DFT results

We ran rev-vdW-DF2 on the band of the Si-O stretch of OH bonded to Si (mixed with the motion of the slab's own bonds; 3 modes per cell) at the reacting site after the step Al-O-H* + HfCl4 → Al-O-HfCl3* + HCl (earlier: AlMe3 monomer binds at O-H and loses Me as CH4, then H2O replaces the grafted group's Me with OH, releasing CH4 (twice)) on α-cristobalite SiO2(101) with 4.9 single silanols per nm² (1.6 nm² cell) (remark: the product may have lower forms) and found that its mean length of the stretching bonds is 1.635 Å.